First-principles data

crystal; space group; functional; magnetic moment [μ_B/atom]
OsSc3Te2Y3; P-62m; DFT (r2SCAN); 0.00
HgO6Sb2; P-31m; DFT (r2SCAN); 0.00